Computed values

BaSnBr6 (C2/m) / r²SCAN+rVV10 shifted to the HSE06 gap / calculated optical absorption onset relative to E_g: 0.70 eV / threshold energy for direct absorption of 10 per micrometer: 3.27 eV / direct-transition absorption coefficient α(589 nm): 0.00 per μm / photovoltaic efficiency limit of a 0.5 μm film from direct optical transitions: 8.5 %
germanium ditelluride (I-42d, #122) / r²SCAN+rVV10 shifted to the HSE06 gap / calculated optical absorption onset relative to E_g: 0.96 eV / threshold energy for direct absorption of 10 per micrometer: 1.83 eV / direct-transition absorption coefficient α(589 nm): 30 per μm / photovoltaic efficiency limit of a 0.5 μm film from direct optical transitions: 9.7 %
CeYO2Te (I4mm, #107) / r²SCAN shifted to the HSE06 gap / calculated optical absorption onset relative to E_g: 0.44 eV / threshold energy for direct absorption of 10 per micrometer: 2.90 eV / direct-transition absorption coefficient α(589 nm): 0.00 per μm / photovoltaic efficiency limit of a 0.5 μm film from direct optical transitions: 7.8 %
silver orthoperiodate (R-3c, #167) / r²SCAN shifted to the HSE06 gap / calculated optical absorption onset relative to E_g: 0.36 eV / threshold energy for direct absorption of 10 per micrometer: 2.57 eV / direct-transition absorption coefficient α(589 nm): 5.7 per μm / photovoltaic efficiency limit of a 0.5 μm film from direct optical transitions: 22.9 %
FrAuS2 (Cmcm, #63) / r²SCAN+rVV10 shifted to the HSE06 gap / calculated optical absorption onset relative to E_g: 0.66 eV / threshold energy for direct absorption of 10 per micrometer: 3.31 eV / direct-transition absorption coefficient α(589 nm): 0.00 per μm / photovoltaic efficiency limit of a 0.5 μm film from direct optical transitions: 7.4 %
BaCuAs (I41md, #109) / r²SCAN+rVV10 shifted to the HSE06 gap / calculated optical absorption onset relative to E_g: 0.06 eV / threshold energy for direct absorption of 10 per micrometer: 1.76 eV / direct-transition absorption coefficient α(589 nm): 29 per μm / photovoltaic efficiency limit of a 0.5 μm film from direct optical transitions: 21.6 %
Tl3OsCl7 (Cm, #8) / r²SCAN+rVV10 shifted to the HSE06 gap / calculated optical absorption onset relative to E_g: 0.11 eV / threshold energy for direct absorption of 10 per micrometer: 2.26 eV / direct-transition absorption coefficient α(589 nm): 0.60 per μm / photovoltaic efficiency limit of a 0.5 μm film from direct optical transitions: 25.1 %
KScSeS (R3m, #160) / r²SCAN shifted to the HSE06 gap / calculated optical absorption onset relative to E_g: 0.83 eV / threshold energy for direct absorption of 10 per micrometer: 3.37 eV / direct-transition absorption coefficient α(589 nm): 0.00 per μm / photovoltaic efficiency limit of a 0.5 μm film from direct optical transitions: 1.7 %
Cs3Nd2HoTe6 (C2/m) / r²SCAN+rVV10 shifted to the HSE06 gap (remark: 4f levels left out) / calculated optical absorption onset relative to E_g: 0.78 eV / threshold energy for direct absorption of 10 per micrometer: 2.76 eV / direct-transition absorption coefficient α(589 nm): 0.00 per μm / photovoltaic efficiency limit of a 0.5 μm film from direct optical transitions: 6.6 %
Rb5PtO2Se (P4/mmm, #123) / r²SCAN+rVV10 shifted to the HSE06 gap / calculated optical absorption onset relative to E_g: 1.05 eV / threshold energy for direct absorption of 10 per micrometer: 2.73 eV / direct-transition absorption coefficient α(589 nm): 0.028 per μm / photovoltaic efficiency limit of a 0.5 μm film from direct optical transitions: 4.5 %
TlAuCl2F2 (C2/c) / r²SCAN+rVV10 shifted to the HSE06 gap / calculated optical absorption onset relative to E_g: 0.11 eV / threshold energy for direct absorption of 10 per micrometer: 3.03 eV / direct-transition absorption coefficient α(589 nm): 0.00 per μm / photovoltaic efficiency limit of a 0.5 μm film from direct optical transitions: 10.4 %
PtTeICl (P21/m, #11) / r²SCAN+rVV10 shifted to the HSE06 gap / calculated optical absorption onset relative to E_g: 0.54 eV / threshold energy for direct absorption of 10 per micrometer: 1.41 eV / direct-transition absorption coefficient α(589 nm): 40 per μm / photovoltaic efficiency limit of a 0.5 μm film from direct optical transitions: 13.2 %
RbFeTeO6 (P312) / r²SCAN+U shifted to the HSE06 gap / calculated optical absorption onset relative to E_g: 0.05 eV / threshold energy for direct absorption of 10 per micrometer: 2.76 eV / direct-transition absorption coefficient α(589 nm): 0.00 per μm / photovoltaic efficiency limit of a 0.5 μm film from direct optical transitions: 8.0 %
Rb2PbCeSe4 (P2/m, #10) / r²SCAN+rVV10 shifted to the HSE06 gap / calculated optical absorption onset relative to E_g: 0.36 eV / threshold energy for direct absorption of 10 per micrometer: 2.07 eV / direct-transition absorption coefficient α(589 nm): 11 per μm / photovoltaic efficiency limit of a 0.5 μm film from direct optical transitions: 24.4 %
rhodium diantimonide (P21/c, #14) / r²SCAN shifted to the HSE06 gap / calculated optical absorption onset relative to E_g: 0.53 eV / threshold energy for direct absorption of 10 per micrometer: 0.95 eV / direct-transition absorption coefficient α(589 nm): 43 per μm / photovoltaic efficiency limit of a 0.5 μm film from direct optical transitions: 0.2 %
Sr4BiI5 (C2/m, #12) / r²SCAN+rVV10 shifted to the HSE06 gap / calculated optical absorption onset relative to E_g: 0.04 eV / threshold energy for direct absorption of 10 per micrometer: 3.05 eV / direct-transition absorption coefficient α(589 nm): 2.5 per μm / photovoltaic efficiency limit of a 0.5 μm film from direct optical transitions: 20.3 %
C13H11N3O2 (Cc, #9) / r²SCAN+rVV10 shifted to the HSE06 gap / calculated optical absorption onset relative to E_g: 0.00 eV / threshold energy for direct absorption of 10 per micrometer: 2.27 eV / direct-transition absorption coefficient α(589 nm): 0.00 per μm / photovoltaic efficiency limit of a 0.5 μm film from direct optical transitions: 16.1 %
C7H6S4 (P21/c) / r²SCAN+rVV10 shifted to the HSE06 gap / calculated optical absorption onset relative to E_g: 0.06 eV / threshold energy for direct absorption of 10 per micrometer: 2.72 eV / direct-transition absorption coefficient α(589 nm): 0.00 per μm / photovoltaic efficiency limit of a 0.5 μm film from direct optical transitions: 9.4 %
Cs2PbBr2Cl4 (I4/mmm, #139) / r²SCAN+rVV10 shifted to the HSE06 gap / calculated optical absorption onset relative to E_g: 0.38 eV / threshold energy for direct absorption of 10 per micrometer: 2.88 eV / direct-transition absorption coefficient α(589 nm): 0.33 per μm / photovoltaic efficiency limit of a 0.5 μm film from direct optical transitions: 15.7 %
LiYI3 (P21/m, #11) / r²SCAN+rVV10 shifted to the HSE06 gap / calculated optical absorption onset relative to E_g: 0.15 eV / threshold energy for direct absorption of 10 per micrometer: 1.07 eV / direct-transition absorption coefficient α(589 nm): 4.3 per μm / photovoltaic efficiency limit of a 0.5 μm film from direct optical transitions: 25.4 %
Cu3TeS3Br (R3m, #160) / r²SCAN shifted to the HSE06 gap / calculated optical absorption onset relative to E_g: 0.05 eV / threshold energy for direct absorption of 10 per micrometer: 2.44 eV / direct-transition absorption coefficient α(589 nm): 5.2 per μm / photovoltaic efficiency limit of a 0.5 μm film from direct optical transitions: 22.1 %
Sb3AsS6 (P21/m, #11) / r²SCAN+rVV10 shifted to the HSE06 gap / calculated optical absorption onset relative to E_g: 0.17 eV / threshold energy for direct absorption of 10 per micrometer: 1.73 eV / direct-transition absorption coefficient α(589 nm): 9.1 per μm / photovoltaic efficiency limit of a 0.5 μm film from direct optical transitions: 23.2 %
RaTlBi (P3m1) / r²SCAN+rVV10 shifted to the HSE06 gap / calculated optical absorption onset relative to E_g: 0.12 eV / threshold energy for direct absorption of 10 per micrometer: 1.02 eV / direct-transition absorption coefficient α(589 nm): 44 per μm / photovoltaic efficiency limit of a 0.5 μm film from direct optical transitions: 26.1 %
C14H6Br2O2 (P-1, #2) / r²SCAN+rVV10 shifted to the HSE06 gap / calculated optical absorption onset relative to E_g: 0.08 eV / threshold energy for direct absorption of 10 per micrometer: 2.45 eV / direct-transition absorption coefficient α(589 nm): 0.00 per μm / photovoltaic efficiency limit of a 0.5 μm film from direct optical transitions: 17.3 %